DFT results

crystal, case, method, remark, Ru 3d5/2 core-level binding energy relative to E_F (calibrated against one experimental peak) [eV], E_B(Ru 3d5/2) − E_B(substrate Ru 3d5/2) [eV]
bare Ru(0001), "surface Ru atom (bonded to 9 Ru, and to O of the adsorbate; level with the adsorbate-free surface's top heavy atom; one of 3 alike) beside intact adsorbed O2, coverage 0.99 per nm²", PBEsol ΔSCF on r2SCAN+rVV10 geometries, "at best metastable, as a reacted form is lower", 279.83, -0.16